Formula; Symmetry; Functional; Average electron effective mass [m₀]
YAgSSe; P2_1; N12-SX; 0.44